[DFT (r2SCAN)] ordered Cd₀.₂Zn₀.₈S in Imm2, no. 44, (010) surface, 9.6 Å thick: E_surf = 0.53 J m⁻²
[LDA+SOC] Sc₃CoIn₂ in P4/mmm, no. 123, (110) surface, 4.5 Å thick: magnetization M = 0.00 Bohr magnetons per atom